Computed values

- a-CaMgSi2O6, reaction Si-O + NH3 → Si-NH2 + H-O of one molecule with one Si-O bond, at one 1.62 Å bond picked for a low transition state, with the attacked Si bonded to 4 O, and the leaving O to 1 Si, 2 Mg and 1 Ca at angles of 77°, 96° and 147° to the bond, before the molecule comes: r2SCAN+rVV10 (remark: a learned potential made the glass) net charge on the attacked Si by Bader partitioning 3.18 e, atoms-in-molecules (AIM) net charge of the leaving oxygen -1.62 e
- dissociation of adsorbed cyclo[C(CH2O)CHCHCHCH] into cyclo[C(CH2)CHCHCHCH]* and O* on Pt(111): harmonic transition-state theory on RPBE//rev-vdW-DF2 log10 of the forward rate coefficient in s⁻¹ at 200 °C 3.5, log10 of the forward rate coefficient in s⁻¹ at 300 °C 5.3, log10 of the forward rate coefficient in s⁻¹ at 400 °C 6.5, log10 of the reverse rate coefficient in s⁻¹ per surface site at 300 °C, for unit coverages of the reacting species 2.2